r²SCAN fit to orders, Monte Carlo predicts that monoclinic rubidium thallium chromium selenide (RbTl2Cr3Se6) (C2/m, #12) has a Curie temperature TC by total-energy mapping of 135 K.
r²SCAN+U fit to orders, Monte Carlo gives rhombohedral iron chromium fluoride (FeCrF6) (R-3, #148) (transition: Curie) a Curie temperature TC by total-energy mapping of 96 K.
r²SCAN+U fit to orders, Monte Carlo predicts that monoclinic lanthanum cobalt manganite (transition: Curie) has a Curie temperature TC by total-energy mapping of 269 K. Experiment gives it a Curie temperature of 220 K (double perovskite).
r²SCAN+rVV10 fit to orders, Monte Carlo gives rhombohedral indium chromium selenide (InCrSe3) (R3m, #160) a Curie temperature TC by total-energy mapping of 193 K.
r²SCAN+U fit to orders, Monte Carlo gives orthorhombic vanadium(III) oxyfluoride (VOF) (Pca21, #29) a Curie temperature TC by total-energy mapping of 211 K.
r²SCAN+U fit to orders, Monte Carlo gives o-dysprosium manganite a Curie temperature TC by total-energy mapping of 98 K.
r²SCAN+U fit to orders, Monte Carlo predicts that Rb2VF6 (I4/mmm) has a Curie temperature TC by total-energy mapping of 0.0 K.
r²SCAN fit to orders, Monte Carlo predicts that monoclinic strontium cobalt iron oxide (SrCoFeO4) (Cc, #9) (transition: Curie) has a Curie temperature TC by total-energy mapping of 960 K.
r²SCAN+rVV10 fit to orders, Monte Carlo predicts that rhombohedral MoCrAt6 (R3, #146) has a Curie temperature TC by total-energy mapping of 121 K.
r²SCAN+U fit to orders, Monte Carlo predicts that cubic cobalt manganese iron oxide (CoMnFe4O8) (F-43m, #216) (transition: Curie) has a Curie temperature TC by total-energy mapping of 435 K.
r²SCAN+U fit to orders, Monte Carlo predicts that NdMnO3 (Pnma) has a Curie temperature TC by total-energy mapping of 167 K.
r²SCAN+U fit to orders, Monte Carlo gives monoclinic vanadyl difluoride (VOF2) (Cc, #9) a Curie temperature TC by total-energy mapping of 42 K.
r²SCAN+U+rVV10 fit to orders, Monte Carlo gives vanadium dioxide(M1) (P21/c, #14) a Curie temperature TC by total-energy mapping of 81 K.
r²SCAN+U fit to orders, Monte Carlo predicts that monoclinic lanthanum nickel chromium oxide (La2NiCrO6) (P21/c, #14) has a Curie temperature TC by total-energy mapping of 76 K.
r²SCAN+U fit to orders, Monte Carlo gives trigonal manganese trifluoride (MnF3) (P312, #149) (transition: Curie) a Curie temperature TC by total-energy mapping of 259 K.
r²SCAN fit to orders, Monte Carlo predicts that rhombohedral lithium cobalt manganese oxide (Li2CoMn3O8) (R3m, #160) (transition: Curie) has a Curie temperature TC by total-energy mapping of 190 K. In the lab, LiCo0.5Mn1.5O4 (alloy, spinel) shows a Curie temperature of 50 K.
r²SCAN fit to orders, Monte Carlo gives CrTiF5 (C2/c) (transition: Curie) a Curie temperature TC by total-energy mapping of 37 K. In experiments on it, the Curie temperature is 26 K (magnetic measurements).
r²SCAN+U fit to orders, Monte Carlo predicts that tetragonal lead manganese oxide (PbMn19O20) (I-4, #82) (transition: Curie) has a Curie temperature TC by total-energy mapping of 189 K.
r²SCAN+rVV10 fit to orders, Monte Carlo gives cubic Mn(CN)2 (P-43m, #215) (transition: Curie) a Curie temperature TC by total-energy mapping of 268 K.
r²SCAN+U fit to orders, Monte Carlo predicts that monoclinic cobalt manganese indium oxide (CoMnIn2O6) (P21/c, #14) (transition: Curie) has a Curie temperature TC by total-energy mapping of 101 K.
r²SCAN+U fit to orders, Monte Carlo predicts that orthorhombic cesium chromium fluoride (CsCr2F6) (Imma, #74) has a Curie temperature TC by total-energy mapping of 44 K.
r²SCAN+U fit to orders, Monte Carlo predicts that inverse spinel NFO (Imma, #74) (transition: Curie) has a Curie temperature TC by total-energy mapping of 720 K. Experiment gives NiFe2O4 (trevorite, Fd-3m) a Curie temperature of 585 °C.
r²SCAN+U fit to orders, Monte Carlo gives rhombohedral cesium nickel fluoride (CsNi4F12) (R3, #146) (transition: Curie) a Curie temperature TC by total-energy mapping of 163 K.
r²SCAN fit to orders, Monte Carlo gives monoclinic strontium iron oxide (Sr3Fe3O8) (Cm, #8) (transition: Curie) a Curie temperature TC by total-energy mapping of 567 K.
r²SCAN+rVV10 fit to orders, Monte Carlo gives NbVO4 (P212121) (transition: Curie) a Curie temperature TC by total-energy mapping of 203 K.
r²SCAN+U fit to orders, Monte Carlo gives Cr3V16O18F2 (P-1) (transition: Curie) a Curie temperature TC by total-energy mapping of 529 K.
r²SCAN+U fit to orders, Monte Carlo gives LiCo2CrO4 (P2/m) (transition: Curie) a Curie temperature TC by total-energy mapping of 169 K.
r²SCAN+U fit to orders, Monte Carlo gives tetragonal lithium iron oxide (Li3FeO4) (I-42m, #121) (transition: Curie) a Curie temperature TC by total-energy mapping of 72 K.
r²SCAN+U fit to orders, Monte Carlo gives tetragonal cesium cobalt iron oxide (Cs3Co3FeO8) (P-4, #81) (transition: Curie) a Curie temperature TC by total-energy mapping of 976 K.
r²SCAN fit to orders, Monte Carlo gives monoclinic potassium thallium chromium selenide (KTlCr2Se4) (P2/m, #10) a Curie temperature TC by total-energy mapping of 137 K.
r²SCAN fit to orders, Monte Carlo predicts that NaLiCr2S4 (Imma) (transition: Curie) has a Curie temperature TC by total-energy mapping of 113 K.
r²SCAN+U fit to orders, Monte Carlo gives Ac2NiMnO6 (Fm-3m) a Curie temperature TC by total-energy mapping of 347 K.